{"compound": "O on N's site with added H near the interface of Si3N4 on the polar faces of GaN", "system": "interface 1 (Si3N4 on Ga-polar GaN(0001)), 1.4 Å into the GaN", "method": "HISS", "remark": "one site in one model; its depth differs with its charge; the same calculation in HSE06 missed its lab check", "ε(+2/0) − E_VBM, GaN [eV]": 3.12}
{"compound": "a Ga vacancy near the interface of SiO2 on the polar faces of GaN", "system": "5.9 Å into the GaN from interface 1, the Ga face, (0001), of GaN against SiO2, at a site bonded to 4 N", "method": "TASK", "remark": "one site in one model; the defect moves or rebonds away from this site; not converged with the cell's size; an unsure charge correction; the same calculation in HSE06 missed its lab check", "ε(+3/+2) − E_VBM, GaN [eV]": 0.63}
{"compound": "a Ga vacancy with added H near the interface of Al2O3 on GaN(0001)", "system": "3.4 Å into the GaN from interface 1, the Ga face, (0001), of GaN against Al2O3", "method": "TASK", "remark": "one site in one model; a metastable level in HSE06; the defect moves or rebonds away from this site; includes a wider rearrangement of the stack; the same calculation in HSE06 missed its lab check", "ε(+3/+2) − E_VBM, GaN [eV]": 1.25, "ε(+2/+1) − E_VBM, GaN [eV]": 1.80}